* fluorinated wurtzite ZnO(10-10), with 11.9 F per nm², top Zn atom (originally bonded to 4 F and 1 O) carrying 1 acnac (the surface has 1 F fewer; acnac = 4-iminopent-2-en-2-olate), 1.34 nm² cell: r²SCAN+rVV10 (remark: the surface is metastable, as it has a lower form) Bader charge on Zn 1.35 e, sum of the Bader charges of the ligands -0.39 e, outward displacement of the Zn atom 0.39 angstrom, minimum Zn-surface bond length 1.97 angstrom, number of remaining Zn–surface bonds 2
* clean (11-20)-oriented GaN surface, reaction Zn (adatom) + Ga (top layer) → Zn (top layer) + Ga (adatom) (incorporation of an adatom), 1.14 nm² cell: r²SCAN+rVV10 Bader charge of the Zn atom (as an adatom) 0.32 e, Bader charge of the Zn atom (in the top layer) 1.05 e